Within DD-PBE0 on HSE06 geometries, Co at a substitutional site (CoC) in diamond (C) (charge -1, spin 1, about C3v symmetry, nucleus: C with 4 C at 1.54 to 1.56 Å, 2.94 Å from the atom with the most spin, mean of 3 alike) is found to have an isotropic ¹³C hyperfine coupling constant of 4.97 MHz, a ¹³C anisotropic hyperfine parameter b (A∥ = a + 2b) of 0.49 MHz and a net spin within the atom's Voronoi cell of 0.011 electrons.
Within r²SCAN on HSE06 geometries, B on C's site next to N on C's site in 3C-SiC [F-43m] (3C polytype, charge +1, spin 1/2, about Cs symmetry, nucleus: C with 4 Si at 1.89 to 1.90 Å, 3.07 Å from the atom with the most spin, mean of 2 alike) (remark: in a test radical the isotropic part was over 25% off the all-electron value) is found to have an isotropic ¹³C hyperfine coupling constant of 21.4 MHz and a ¹³C anisotropic hyperfine parameter b (A∥ = a + 2b) of 8.76 MHz.